Heusler MnPd$_{2}$Ge [Fm$\bar{3}$m] | PBEsol+DMFT | theoretical band gap: 0.0 eV
PbTi$_{2}$O$_{5}$ [Pmmn], pressure: 4.5 GPa | r2SCAN | unit-cell edge length a: 3.859 Å | lattice parameter b: 11.89 Å | c-axis lattice parameter: 4.104 Å | ρ$_{calc}$: 6.751 g/cm3 | mean distance to the closest neighbouring atom: 1.918 Å | shortest Ti–neighbor distance in the first coordination shell: 1.722 Å
Hg$_{2}$GeTe$_{4}$ [I$\bar{4}$], under +3.38% shear between [001] and [100] | HSE06 (remark: without LO-TO splitting) | ω$_{max}$(Γ): 238 1/cm
ordered Ge$_{0.2}$Si$_{0.8}$C [I$\bar{4}$] | r2SCAN | harmonic average of the effective mass of holes over crystal directions: 0.455 m₀ | isotropic shear modulus μ (Hill approximation): 195.1 GPa | Hill Young's modulus E$_{H}$: 451.5 GPa | single-crystal elastic constant C11: 440.8 GPa | single-crystal elastic constant C12: 88.17 GPa
Hf$_{2}$S [P$\bar{3}$m1] | HSE12+SOC | electronic DOS in a window of about ±0.2 eV centered on the Fermi energy: 0.193 states/eV per atom | average Fermi velocity: 6.323 10⁵ m/s
SbSO [I4/mmm], -2% [110] uniaxial strain | HSE06 | volume: 17 Å³/atom
alpha-Mg$_{3}$Sb$_{2}$, +0.5% [0001] uniaxial strain | PBE0 | theoretical minimum vertical band gap: 2.359 eV
MgRhZn [Pm] | PBEsol | unit-cell edge length a: 4.321 Å | lattice parameter b: 3.075 Å | c-axis lattice parameter: 6.853 Å | ρ$_{calc}$: 7.252 g/cm3 | mean distance to the closest neighbouring atom: 2.589 Å | conventional-cell β: 104.4 °
GaAl$_{2}$BSb$_{4}$ [Pm] | r2SCAN | volume: 26 Å³/atom
ordered Sn$_{0.25}$Ge$_{0.75}$Se [P3m1] | rVV10 | wavenumber of the lowest-lying optical phonon at the Brillouin zone centre (negative if imaginary): 49.01 1/cm
CaAlF$_{6}$ [Fm$\bar{3}$m], +1.5% [111] uniaxial strain | PET-MAD-S 1.6 (machine-learned potential) | wavenumber of the lowest-lying optical phonon at the Brillouin zone centre (negative if imaginary): -42.30 1/cm
HfTiOS [P6$_{3}$mc] | r2SCAN+SOC | electronic DOS in a window of about ±0.2 eV centered on the Fermi energy: 0.441 states/eV per atom
Sc4Au3In [R-3m], at 3 GPa | rMS-RPBEl | volume: 20 Å³/atom
KInS [Pnma] | HSE06 | ΔE$_{f}$: -0.6 eV per atom
ordered In$_{0.6}$Al$_{0.4}$P [R3m] | PBEsol (remark: doubtful) | low-frequency dielectric constant: 12
SnSc4Te7 [P-3m1] | r2SCAN | conduction-band effective mass: 0.73 m₀
TiTaAl2 [Cmmm] | MS1 | ΔE$_{f}$: -0.3 eV per atom
CoNiAs [P4/nmm] | r2SCAN+rVV10 (remark: doubtful: the average over energy may be far from the value at the Fermi level itself, and can even change the other way) | electronic DOS in a window of about ±0.4 eV centered on the Fermi energy: 0.519 states/eV per atom
Al$_{3}$P$_{2}$Bi [P$\bar{4}$m2] | vdW-DF-cx | theoretical minimum vertical band gap: 0.254 eV
AuSn2Bi3 [Cc] | N12 (remark: doubtful: it includes the strain energy of another functional's geometry) | ΔE$_{f}$: 0.1 eV per atom
Ti$_{5}$S$_{4}$ [I4/m] | HSE06 | volume: 16 Å³/atom
MgZnSe2 [R3m] | vdW-DF3-opt1 (remark: doubtful: it includes the strain energy of another functional's geometry) | ΔE$_{f}$: -1.0 eV per atom
MgZn3Se2Te2 [P3m1], -1.2% biaxial strain in the (0001) plane | vdW-DF2 | volume: 29 Å³/atom
La$_{3}$LuS$_{4}$TeSe [P1] | r2SCAN+D4+SOC | volume: 32 Å³/atom
CdSnF$_{6}$ [P312] | PBEsol+D3(BJ) | theoretical minimum vertical band gap: 4.099 eV
TiPb$_{2}$O$_{6}$ [P$\bar{3}$1m] | PBEsol | ΔE$_{f}$: -1.5 eV per atom
ordered Zn$_{0.5}$Hg$_{0.5}$Te [P3m1], under biaxial strain of +1.5% in the (11$\bar{2}$0) plane | PBEsol | strain energy per atom: 3.208 meV atom⁻¹ | mean in-plane stress σ$_{∥}$ (positive = tensile): 1.119 GPa
MgCN2 [R-3m], -2% biaxial strain in the (0001) plane | r2SCAN | low-frequency dielectric constant: 8
HfZrMoIr [P4mm] | PBEsol | ΔE$_{f}$: -0.5 eV per atom
Nb$_{2}$Pt [I4/mcm], +1.6% (001) biaxial strain, out-of-plane dimension fixed | HSE06 | theoretical band gap: 0.0 eV; vs experiment: unstrained Nb2Pt (P42/mnm): band gap = 0 eV (a metal, no gap)
SnHfNb$_{2}$S$_{8}$ [P2/m] | HSE03 | theoretical band gap: 0.0 eV
Th$_{2}$NSbO [P3m1] | r2SCAN (remark: doubtful: the gap is so narrow that the bands may be crossed or inverted) | theoretical band gap: 0.1 eV